crystal, space group, case, theory, remark, result
FeRhNi₂ (100) surface, "I4/mmm, tetragonal", slab thickness = 5.3 Å, PBEsol, -, DOS within ~0.2 eV of E_F 1.296 states/eV per atom; DOS spin polarization near E_F -29.99 %; maximum atom-resolved spin moment 3.135 μ_B
Fe₃B₄, "Immm, orthorhombic", -, HSE06, -, DOS within ~0.2 eV of E_F 0.178 states/eV per atom; DOS spin polarization near E_F 17.22 %; maximum atom-resolved spin moment 2.089 μ_B
TaNb₁₁, -, "film with its surfaces parallel to the (001) planes, about 15 Å thick, with titanium in place of the outermost niobium", HSEsol, -, DOS within ~0.2 eV of E_F 1.020 states/eV per atom
Pt₄CuGa (100) surface, "C2/m, monoclinic", slab thickness = 22.0 Å, r2SCAN+SOC, -, DOS within ~0.2 eV of E_F 0.590 states/eV per atom
La₃Bi₂Se (101̄0) surface, "P3̄m1, trigonal", slab thickness = 3.9 Å, HSE06, -, DOS within ~0.2 eV of E_F 0.460 states/eV per atom
Fe₅Si (010) surface, "Cmmm, orthorhombic", slab thickness = 5.9 Å, r2SCAN, -, DOS within ~0.2 eV of E_F 0.718 states/eV per atom; DOS spin polarization near E_F -46.20 %; maximum atom-resolved spin moment 2.943 μ_B
SrRh2SiGe, P4/nmm, "(110) surface, 4.2 Å film", r2SCAN, doubtful, DOS within ~0.2 eV of E_F 0.502 states/eV per atom
TiVO₃ (110) surface, "P2₁/m, monoclinic", slab thickness = 9.8 Å, PBEsol, -, DOS within ~0.2 eV of E_F 0.437 states/eV per atom; DOS spin polarization near E_F 40.36 %; maximum atom-resolved spin moment 1.660 μ_B
Sr₂AgAl (010) surface, "P2₁/m, monoclinic", slab thickness = 11.6 Å, r2SCAN, -, DOS within ~0.2 eV of E_F 0.635 states/eV per atom
Mg₄Pt₂Ag, "R3̄m, rhombohedral", -, PBEsol, -, DOS within ~0.2 eV of E_F 0.351 states/eV per atom
Ti3VC2N2, Cm, "(010) surface, 4.5 Å film", r2SCAN, -, DOS within ~0.2 eV of E_F 0.405 states/eV per atom
ordered Ta₀.₈Nb₀.₂ (001) surface, "I4/m, tetragonal", slab thickness = 6.6 Å, r2SCAN, -, DOS within ~0.2 eV of E_F 1.231 states/eV per atom
LaRuZn (101̄0) surface, "P6̄2m, hexagonal", slab thickness = 6.0 Å, MS-B86bl, -, DOS within ~0.2 eV of E_F 0.503 states/eV per atom
ScNiP (100) surface, "Pnma, orthorhombic", slab thickness = 12.5 Å, r2SCAN, -, DOS within ~0.2 eV of E_F 0.436 states/eV per atom
platinum monoboride (112̄0) surface, "P3̄m1, trigonal", slab thickness = 9.2 Å, LDA, -, DOS within ~0.2 eV of E_F 0.288 states/eV per atom
CaLaS₂, "P4/mmm, tetragonal", -, HISS+SOC, -, DOS within ~0.2 eV of E_F 0.249 states/eV per atom; mean Fermi velocity ⟨v_F⟩ 9.238 10⁵ m/s
CoMoP₂ (101̄0) surface, "P6₃/mmc, hexagonal", slab thickness = 14.2 Å, HSE06, -, DOS within ~0.2 eV of E_F 0.379 states/eV per atom
MgSc₂Fe (110) surface, "P4/mmm, tetragonal", slab thickness = 8.8 Å, HSE06, -, DOS within ~0.2 eV of E_F 0.608 states/eV per atom
VPt₃Zn₂, "P4/mmm, tetragonal", -, r2SCAN+SOC, -, DOS within ~0.2 eV of E_F 0.496 states/eV per atom
LaRh₂Si₂, "I4/mmm, tetragonal", -, r2SCAN, -, DOS within ~0.2 eV of E_F 0.489 states/eV per atom
Pd2InAl, P4/mmm, "(110) surface, 4.3 Å film", HISS, doubtful, DOS within ~0.2 eV of E_F 0.434 states/eV per atom
Ti₃AgS₆ (112̄0) surface, "R3̄, rhombohedral", slab thickness = 11.7 Å, BEEF-vdW, -, DOS within ~0.2 eV of E_F 0.428 states/eV per atom
Ti₃TaW₄ (010) surface, "Cmm2, orthorhombic", slab thickness = 9.0 Å, PBEsol, -, DOS within ~0.2 eV of E_F 1.313 states/eV per atom
Ir₂CoZn, -, "film with its surfaces parallel to the (110) planes, about 8 Å thick, with nickel in place of the outermost cobalt", r2SCAN, -, DOS within ~0.2 eV of E_F 0.795 states/eV per atom; DOS spin polarization near E_F -17.73 %; maximum atom-resolved spin moment 1.920 μ_B